First-principles data

With r²SCAN, we obtain for an O atom (bonded to 1 Ga and 3 Zn; 3.51 Å from the defect) at an O vacancy (charge 0; the missing O was bonded to 1 Ga and 2 Zn; nearest metals Ga at 1.5 Å, Zn at 1.5 Å, Zn at 2.1 Å, Ga at 3.2 Å and Zn at 3.4 Å) in amorphous Ga-Zn-O with Ga:Zn = 1:2 (remark: such values missed their lab check; a learned potential made the glass) a quadrupole coupling C_Q of ¹⁷O of -2.44 MHz and a field-gradient asymmetry η of 0.40. With LAK on r2SCAN geometries, we obtain for an O atom (bonded to 2 Ga and 1 Zn at 1.82 to 2.09 Å) in amorphous In-Ga-Zn oxide (In:Ga:Zn = 2:1:3) (defect-free, quenched sample 7) (remark: such values missed their lab check; a learned potential made the glass) a quadrupole coupling C_Q of ¹⁷O of 5.11 MHz.